Simulation summary

| crystal | space group | theory | remark | energy relative to the I4/mmm order [meV/atom] |
|---|---|---|---|---|
| Y10CdAg | Cmmm | DFT-HSE06 | doubtful: it includes the strain energy of another functional's geometry | -0.503 |
| Bi3La4Te | #13 | rVV10 | doubtful: it includes the strain energy of another functional's geometry | 1.423 |